DFT results

HSE gives C on O's site next to Si on Hf's site in HfO2 [Pca21] (in its lowest form at each charge) (remark: the supercell may bias an open shell's anisotropy; its two charges lie on unlike sites or axes; not checked against measurements) a CTL (+2/+1) referenced to the valence band edge, cell volume changed hydrostatically by -1.5% of 3.189 eV, a CTL (+2/+1) referenced to the valence band edge, cell volume changed hydrostatically by +1.5% of 3.272 eV, a Fermi level above EV at which the stable charge state changes between +2 and +1, with -2% biaxial strain in the (001) plane of 3.190 eV, a Fermi level above EV at which the stable charge state changes between +2 and +1, with +2% biaxial strain in the (001) plane of 3.361 eV, a CTL (+2/+1) referenced to the valence band edge at -1% strain, uniaxial loading along [100] of 3.030 eV and a CTL (+2/+1) referenced to the valence band edge at +1% strain, uniaxial loading along [100] of 3.413 eV. HSE gives a complex of the H interstitial and C at the N position in aluminum nitride (most stable geometry for each charge state) (remark: the pair may not be bound; not checked against measurements) a CTL (0/-2) referenced to the valence band edge, cell volume changed hydrostatically by -1.5% of 4.508 eV, a CTL (0/-2) referenced to the valence band edge, cell volume changed hydrostatically by +1.5% of 4.431 eV, a Fermi level above EV at which the stable charge state changes between 0 and -2, with -2% biaxial strain in the (001) plane of 4.699 eV, a Fermi level above EV at which the stable charge state changes between 0 and -2, with +2% biaxial strain in the (001) plane of 4.214 eV, a (0/-2) charge transition level above the VBM at -1% strain under uniaxial stress along [100], most favorable defect orientation of 4.523 eV and a (0/-2) charge transition level above the VBM at +1% strain under uniaxial stress along [100], most favorable defect orientation of 4.438 eV. HSE gives interstitial Rh in 4H-SiC [P63mc] (in its lowest form at each charge) (remark: not checked against measurements) a CTL (0/-1) referenced to the valence band edge, cell volume changed hydrostatically by -1.5% of 1.627 eV, a CTL (0/-1) referenced to the valence band edge, cell volume changed hydrostatically by +1.5% of 1.671 eV, a Fermi level above EV at which the stable charge state changes between 0 and -1, with -2% biaxial strain in the (001) plane of 1.370 eV, a Fermi level above EV at which the stable charge state changes between 0 and -1, with +2% biaxial strain in the (001) plane of 1.666 eV, a (0/-1) charge transition level above the VBM at -1% strain under uniaxial stress along [100], most favorable defect orientation of 1.592 eV and a (0/-1) charge transition level above the VBM at +1% strain under uniaxial stress along [100], most favorable defect orientation of 1.657 eV. HSE gives Cd at the Si position in β-silicon nitride [P6_3/m] (most stable geometry for each charge state) (remark: the supercell may bias an open shell's anisotropy; not checked against measurements) a CTL (-1/-2) referenced to the valence band edge, cell volume changed hydrostatically by -1.5% of 1.462 eV, a CTL (-1/-2) referenced to the valence band edge, cell volume changed hydrostatically by +1.5% of 1.442 eV, a Fermi level above EV at which the stable charge state changes between -1 and -2, with -2% biaxial strain in the (001) plane of 1.404 eV, a Fermi level above EV at which the stable charge state changes between -1 and -2, with +2% biaxial strain in the (001) plane of 1.511 eV, a (-1/-2) charge transition level above the VBM at -1% strain under uniaxial stress along [100], most favorable defect orientation of 1.463 eV and a (-1/-2) charge transition level above the VBM at +1% strain under uniaxial stress along [100], most favorable defect orientation of 1.463 eV. HSE gives the Pt interstitial in silicon (most stable geometry for each charge state) a CTL (+1/0) referenced to the valence band edge, cell volume changed hydrostatically by -1.5% of 0.021 eV, a CTL (+1/0) referenced to the valence band edge, cell volume changed hydrostatically by +1.5% of 0.041 eV and a (+1/0) charge transition level above the VBM at +1% strain under uniaxial stress along [110], most favorable defect orientation of 0.016 eV.